Compound	Case	Functional	Remark	Quadrupole coupling C_Q of ¹⁷O [MHz]	Field-gradient asymmetry η
amorphous InGaZnO4 of low density (4.75 g/cm³)	O atom (bonded to 1 In, 2 Ga and 1 Zn; 3.33 Å from the defect) at interstitial H (charge -1; as H on metal; nearest metals In at 1.8 Å, Ga at 3.0 Å, Ga at 3.0 Å, In at 3.0 Å and Zn at 3.1 Å)	r²SCAN	such values missed their lab check; a learned potential made the glass; usually not the lowest form at this charge	-3.33	0.67